Cr2TiV5 [I4/mmm, tetragonal], constrained to the TiV5W2 lattice | WC | magnetization M 0.00 Bohr magnetons per atom
FeNi3 [Pmmm, orthorhombic] | r2SCAN | magnetization M 1.26 Bohr magnetons per atom; vs experiment: FeNi3 (Cu3Au type, Pm-3m): saturation moment per atom 1.2 μB (0 K, ordered state)
Mn4N [Pm-3m, cubic] | LDA (remark: doubtful: the run may have ended in a false, metastable or unconverged electronic or spin state) | magnetization M 0.00 Bohr magnetons per atom; vs experiment: saturation moment per atom 0.2 μB (0 K)
O6Pb2RuTa [P4/mmm, tetragonal], under 15 GPa | PBEsol | magnetization M 0.08 Bohr magnetons per atom
Co3MnNi2Pt2 [P-4m2, tetragonal], under 4 GPa | MS-B86bl | magnetization M 1.40 Bohr magnetons per atom
Ir2Co3PtAl2 [Pmmm] | PBEsol | magnetization M 0.59 Bohr magnetons per atom
CrHO3Sr2 [Immm, orthorhombic] | rMS-RPBEl (remark: not the ground state) | magnetization M 0.43 Bohr magnetons per atom
cubic CaO3V | LDA+U | magnetization M 0.20 Bohr magnetons per atom
BaCrS2 [P4/nmm, tetragonal], up-up-down-down spin configuration | LDA | magnetization M 0.00 Bohr magnetons per atom
AsNpTe [P4/nmm, tetragonal], [001] axis strained uniaxially by +2% | HSE06 | magnetization M 1.16 Bohr magnetons per atom
Co3Ga6Ni2Rh [I4/mmm, tetragonal], (110)-plane biaxial strain: -3% | HSE06 | magnetization M 0.37 Bohr magnetons per atom
Mn3Rh [P-4m2, tetragonal], [001], [110] shear strain component = +1.8% | r2SCAN | magnetization M 0.00 Bohr magnetons per atom
Ag2CrCu2Te4 [C2/m, monoclinic], constrained to the Na2Cu2CrTe4 lattice | PBEsol | magnetization M 0.31 Bohr magnetons per atom
Co3IrNbTa [R3m, rhombohedral] | HSE06 | magnetization M 1.08 Bohr magnetons per atom
Co2NiGa [P4/mmm], spins parallel | TM | magnetization M 0.76 Bohr magnetons per atom
Gd3O3Sb [C2/m, monoclinic], under 5 GPa | PBEsol (remark: not the ground state) | magnetization M 3.00 Bohr magnetons per atom